{"formula": "trigonal potassium uranium plutonium chloride (KUPuCl₆)", "sg": "P-31c, No. 163", "xc": "r2SCAN+U", "saturation magnetization [T]": 0.34}
{"formula": "monoclinic Cs₃NaPt₂(CN)₈·3H₂O", "sg": "C2/c, No. 15", "xc": "r2SCAN+rVV10 shifted to the HSE06 gap", "zero-frequency electronic refractive index": 1.76, "optical permittivity ε_opt": 3.10, "index of refraction at 589 nm": 1.82, "Δn (long-wavelength limit)": 0.130, "birefringence at 589 nm": 0.067, "Abbe's number": 14}
{"formula": "monoclinic Rb₂Ag₂ZrSe₂S₂", "sg": "C2, No. 5", "xc": "r2SCAN+rVV10", "rubidium electric field gradient (V_zz) [×10²¹ V/m²]": 1.59, "asymmetry parameter η of the Rb EFG tensor": 0.82, "Rb quadrupolar coupling magnitude [MHz]": 5.14, "highest ν_NQR(Rb) [MHz]": 2.85, "zirconium electric field gradient (V_zz) [×10²¹ V/m²]": 1.30, "asymmetry parameter η of the Zr EFG tensor": 0.71}
{"formula": "monoclinic magnesium palladium silicide (Mg₂Pd₂Si)", "sg": "C2/c, No. 15", "xc": "r²SCAN", "bulk modulus [GPa]": 89}
{"formula": "Fe2IrGa", "sg": "F-43m", "xc": "r²SCAN", "magnitude of m_s(Ir) with SOC [Bohr magnetons]": 0.38, "net μ_spin (SOC) [μB per formula unit]": 5.72}
{"formula": "tetragonal BaZrSeS₂", "sg": "P4/mmm, No. 123", "xc": "r2SCAN + spin-orbit coupling", "depth of the split-off band below the valence-band maximum [eV]": 0.13, "valence-band spin splitting [meV]": 0.00, "valence-band spin-splitting coefficient α [eV Å]": 0.00, "conduction-band split-off energy [eV]": 0.063, "SOC-induced conduction-band spin splitting [meV]": 0.00}
{"formula": "tetragonal copper gallium rhodium oxide (CuGaRhO₄)", "sg": "P4₁22, No. 91", "xc": "r2SCAN+U", "3d-projected electron count per Cu site in the occupied bands": 9.3, "copper 3d band centre (filled states only, valence band top at zero) [eV]": -3.92, "4s-projected electron count per Ga site in the occupied bands": 0.5, "gallium 4s band centre (filled states only, valence band top at zero) [eV]": -6.82, "4p-projected electron count per Ga site in the occupied bands": 0.7, "gallium 4p band centre (filled states only, valence band top at zero) [eV]": -5.57}
{"formula": "orthorhombic copper aluminum silicide (Cu₅Al₂Si)", "sg": "Pbam, No. 55", "xc": "r²SCAN", "electronic density of states at the Fermi level N(E_F) [per eV per atom]": 0.28}